Calculated properties

Al1 C1 Lu1 in #63, same cell size and shape as YAlC by r2SCAN+SOC -> density of states within about 0.2 eV of the Fermi energy 0.113 states/eV per atom